Calculated properties

(110)-oriented Zn₂Ge₃O₈ surface in C2/m, No. 12, O-terminated, with O and Zn beneath, from the bulk band edges
functional: r²SCAN
electron affinity: 4.8 eV

(011)-oriented Ta₂VF₁₂ surface in P1̄, No. 2, F-terminated, with F and F beneath, from the bulk band edges
functional: HSE06
electron affinity: 3.8 eV